tetragonal niobium cobalt ruthenium silicide (NbCoRuSi2) (I-4m2) by HSE06 hybrid DFT → shear modulus (Hill average) 103.7 GPa, Young's modulus (Hill average) 270.0 GPa, elastic constant C11 359.1 GPa, elastic constant C12 156.6 GPa, elastic constant C13 157.5 GPa, elastic constant C33 388.5 GPa
trigonal calcium gold selenide (CaAu2Se2) (P-3m1) by MACE-MPA-0 (machine-learned potential) → shear modulus (Hill average) 10.02 GPa, Young's modulus (Hill average) 27.72 GPa, elastic constant C11 89.73 GPa, elastic constant C12 62.48 GPa, elastic constant C13 11.77 GPa, elastic constant C33 47.69 GPa
Mg3NiSc4 (Im-3m) by PET-OMAD-S (machine-learned potential) → shear modulus (Hill average) 32.98 GPa, Young's modulus (Hill average) 83.68 GPa, highest zone-centre vibration of the computed cell 307.6 cm⁻¹, Poisson's ratio (Hill average) 0.269, longitudinal speed of sound in a polycrystal 5.706 km/s, transverse speed of sound in a polycrystal 3.209 km/s
cubic Cs3TeO4F (P-43m) by SevenNet-l3i5+D3(BJ) (machine-learned potential) → shear modulus (Hill average) 9.21 GPa, Young's modulus (Hill average) 24.50 GPa, elastic constant C11 32.79 GPa, elastic constant C12 19.73 GPa, elastic constant C44 11.59 GPa, Poisson's ratio (Hill average) 0.331
monoclinic Mg2Cd3Se3S2 (Cm) by PET-OMat-S (machine-learned potential) → shear modulus (Hill average) 16.51 GPa, Young's modulus (Hill average) 44.42 GPa, highest zone-centre vibration of the computed cell 327.3 cm⁻¹, energy of mixing from Mg2Cd3Se5 and Mg2Cd3S5 in the Cm structure 5.609 meV/atom, Poisson's ratio (Hill average) 0.346, longitudinal speed of sound in a polycrystal 4.075 km/s
hexagonal beryllium nitride by DFT (PBEsol) → shear modulus (Hill average) 178.8 GPa, Young's modulus (Hill average) 420.8 GPa, elastic constant C11 481.4 GPa, elastic constant C12 126.5 GPa, elastic constant C13 75.79 GPa
orthorhombic InAl2Bi3 intermetallic (Imm2) by DFT (PBEsol) → shear modulus (Hill average) 19.28 GPa, Young's modulus (Hill average) 49.91 GPa, Poisson's ratio (Hill average) 0.294, longitudinal speed of sound in a polycrystal 3.189 km/s, transverse speed of sound in a polycrystal 1.721 km/s, elastic Debye temperature 176.8 K
cubic barium zirconium selenide (Ba6ZrSe8) (Fm-3m) by PET-OMAD-S (machine-learned potential) → shear modulus (Hill average) 20.35 GPa, Young's modulus (Hill average) 51.78 GPa, elastic constant C11 81.14 GPa, elastic constant C12 16.30 GPa, elastic constant C44 14.76 GPa, Poisson's ratio (Hill average) 0.272
orthorhombic strontium bismuth molybdenum hydride (Sr4BiMoH4) (Cmmm) by MACE-MPA-0 (machine-learned potential) → shear modulus (Hill average) 16.58 GPa, Young's modulus (Hill average) 41.15 GPa, highest zone-centre vibration of the computed cell 928.3 cm⁻¹, Poisson's ratio (Hill average) 0.241, longitudinal speed of sound in a polycrystal 3.208 km/s, transverse speed of sound in a polycrystal 1.874 km/s
monoclinic Ba2ZnO2Br2 (C2/m) by DFT (PBEsol) → shear modulus (Hill average) 17.81 GPa, Young's modulus (Hill average) 46.28 GPa, Poisson's ratio (Hill average) 0.299, longitudinal speed of sound in a polycrystal 3.443 km/s, transverse speed of sound in a polycrystal 1.843 km/s
tetragonal Cu8PdPt intermetallic (P4/m) by MACE-MPA-0 (machine-learned potential) → shear modulus (Hill average) 48.83 GPa, Young's modulus (Hill average) 131.8 GPa, elastic constant C11 199.9 GPa, elastic constant C12 110.6 GPa, elastic constant C13 130.0 GPa, elastic constant C33 179.1 GPa
rhombohedral magnesium cadmium zinc sulfide (Mg2Cd4ZnS7) (R3m) by PET-MAD-S 1.6+D3(BJ) (machine-learned potential) → shear modulus (Hill average) 17.85 GPa, Young's modulus (Hill average) 48.92 GPa, elastic constant C11 90.80 GPa, elastic constant C12 49.08 GPa, elastic constant C13 44.97 GPa, elastic constant C33 105.3 GPa
tetragonal calcium platinum selenide (Ca2PtSe) (P4/mmm) by DFT (PBEsol) → shear modulus (Hill average) 27.82 GPa, Young's modulus (Hill average) 71.43 GPa, elastic constant C11 89.42 GPa, elastic constant C12 55.74 GPa, elastic constant C13 20.77 GPa
orthorhombic Ru3CuAl4 intermetallic (Pmmm) by MACE-MPA-0 (machine-learned potential) → shear modulus (Hill average) 103.5 GPa, Young's modulus (Hill average) 260.7 GPa, Poisson's ratio (Hill average) 0.259, longitudinal speed of sound in a polycrystal 6.600 km/s, transverse speed of sound in a polycrystal 3.763 km/s, elastic Debye temperature 523.2 K
monoclinic HfPtS2Se2 (Cm) by PET-MAD-S 1.6+D3(BJ) (machine-learned potential) (remark: doubtful: the cells may differ in a second way, such as a distortion that only some of them made, so their differences needn't come from the stated change) → shear modulus (Hill average) 19.27 GPa, Young's modulus (Hill average) 49.41 GPa
trigonal BiSbSSe2 (P3m1) by PET-OMAD-S+D3(BJ) (machine-learned potential) → shear modulus (Hill average) 18.37 GPa, Young's modulus (Hill average) 48.54 GPa, elastic constant C11 72.78 GPa, elastic constant C12 34.20 GPa, elastic constant C13 33.16 GPa, elastic constant C33 62.34 GPa
rhombohedral In3Al2P2Sb3 (R3m) by PET-MAD-S 1.6 (machine-learned potential) → shear modulus (Hill average) 25.13 GPa, Young's modulus (Hill average) 65.27 GPa, elastic constant C11 86.32 GPa, elastic constant C12 35.14 GPa, elastic constant C13 33.97 GPa, elastic constant C33 109.9 GPa
trigonal titanium platinum sulfide (TiPtS4) (P-3m1) by rVV10 → shear modulus (Hill average) 29.00 GPa, Young's modulus (Hill average) 71.95 GPa, elastic constant C11 152.6 GPa, elastic constant C12 42.98 GPa, elastic constant C13 20.63 GPa, elastic constant C33 39.10 GPa
Pt2IrZn (Cmmm) by PET-OMat-S (machine-learned potential) → shear modulus (Hill average) 95.22 GPa, Young's modulus (Hill average) 251.1 GPa, Poisson's ratio (Hill average) 0.318, longitudinal speed of sound in a polycrystal 4.441 km/s, transverse speed of sound in a polycrystal 2.293 km/s, elastic Debye temperature 311.0 K
MnAg2 (P4/nmm) by SevenNet-l3i5 (machine-learned potential) (remark: not the ground state) → shear modulus (Hill average) 29.62 GPa, Young's modulus (Hill average) 78.77 GPa, elastic constant C11 144.2 GPa, elastic constant C12 43.74 GPa, elastic constant C13 62.32 GPa, elastic constant C33 84.83 GPa
CsCl-type cesium iodide (Pm-3m) by PET-OMAD-S (machine-learned potential) → shear modulus (Hill average) 8.13 GPa, Young's modulus (Hill average) 19.92 GPa, elastic constant C11 25.15 GPa, elastic constant C12 5.59 GPa, elastic constant C44 7.18 GPa, Poisson's ratio (Hill average) 0.226; vs measured: shear modulus 7.1 GPa (cubic, polycrystal, 293 K), Young's modulus 18 GPa, C11 24.46 GPa (CsCl type, single crystal, 298 K), C12 6.61 GPa (CsCl type, single crystal, 298 K), C44 6.29 GPa (CsCl type, single crystal, 298 K), Poisson's ratio 0.26 (CsCl type)
monoclinic indium gallium telluride (In5GaTe4) (C2/m) by MACE-MPA-0 (machine-learned potential) → shear modulus (Hill average) 14.49 GPa, Young's modulus (Hill average) 36.24 GPa, highest zone-centre vibration of the computed cell 107.2 cm⁻¹, energy of mixing from In3Te2 and Ga3Te2 in the R-3m structure 4.645 meV/atom, Poisson's ratio (Hill average) 0.251, longitudinal speed of sound in a polycrystal 2.648 km/s
triclinic cesium rubidium gallium fluoride (CsRb2GaF6) (P-1) by DFT (PBEsol) → shear modulus (Hill average) 7.48 GPa, Young's modulus (Hill average) 20.81 GPa, highest zone-centre vibration of the computed cell 498.8 cm⁻¹, energy of mixing from Rb3GaF6 and Cs3GaF6 in the P-1 structure 16.71 meV/atom, Poisson's ratio (Hill average) 0.391, longitudinal speed of sound in a polycrystal 3.155 km/s
tetragonal SrZrNi2 intermetallic (P4/mmm) by PET-OMat-S (machine-learned potential) → shear modulus (Hill average) 30.56 GPa, Young's modulus (Hill average) 79.77 GPa, elastic constant C11 122.6 GPa, elastic constant C12 56.06 GPa, elastic constant C13 32.17 GPa, elastic constant C33 128.9 GPa
rhombohedral cesium thallium oxide (CsTlO2) (R-3m) by DFT (PBEsol) → shear modulus (Hill average) 25.91 GPa, Young's modulus (Hill average) 70.05 GPa, elastic constant C11 120.5 GPa, elastic constant C12 79.10 GPa, elastic constant C13 44.22 GPa
orthorhombic ZnLi2SiS4 (Pmn21) by SevenNet-l3i5 (machine-learned potential) → shear modulus (Hill average) 18.57 GPa, Young's modulus (Hill average) 48.71 GPa, Poisson's ratio (Hill average) 0.311, longitudinal speed of sound in a polycrystal 5.239 km/s, transverse speed of sound in a polycrystal 2.741 km/s, elastic Debye temperature 337.5 K
monoclinic SbScS2Te (Cm) by SevenNet-l3i5+D3(BJ) (machine-learned potential) → shear modulus (Hill average) 16.74 GPa, Young's modulus (Hill average) 44.09 GPa, highest zone-centre vibration of the computed cell 292.1 cm⁻¹, Poisson's ratio (Hill average) 0.317
hexagonal MoNi2 intermetallic (P6/mmm) by MACE-MPA-0 (machine-learned potential) → shear modulus (Hill average) 92.02 GPa, Young's modulus (Hill average) 246.9 GPa, elastic constant C11 384.9 GPa, elastic constant C12 186.0 GPa, elastic constant C13 162.3 GPa, elastic constant C33 575.7 GPa
tetragonal TaIr2Ga intermetallic (I4/mmm) by PET-OMat-S (machine-learned potential) → shear modulus (Hill average) 74.25 GPa, Young's modulus (Hill average) 202.5 GPa, elastic constant C11 299.0 GPa, elastic constant C12 249.0 GPa, elastic constant C13 182.6 GPa, elastic constant C33 405.9 GPa
trigonal Al3P2As (P3m1) by GFN1-xTB (tight binding) → shear modulus (Hill average) 34.53 GPa, Young's modulus (Hill average) 88.83 GPa, elastic constant C11 123.6 GPa, elastic constant C12 46.45 GPa, elastic constant C13 38.02 GPa, elastic constant C33 131.4 GPa
rhombohedral zirconium platinum tin silicide (Zr2Pt2SnSi) (R3m) by PET-OMat-S (machine-learned potential) → shear modulus (Hill average) 64.05 GPa, Young's modulus (Hill average) 167.2 GPa, elastic constant C11 231.0 GPa, elastic constant C12 101.4 GPa, elastic constant C13 95.44 GPa, elastic constant C33 238.1 GPa
Zr8FeNi3 (P422) by EAM (force field) → shear modulus (Hill average) 36.33 GPa, Young's modulus (Hill average) 99.28 GPa, highest zone-centre vibration of the computed cell 263.5 cm⁻¹, Poisson's ratio (Hill average) 0.366, longitudinal speed of sound in a polycrystal 4.806 km/s, transverse speed of sound in a polycrystal 2.208 km/s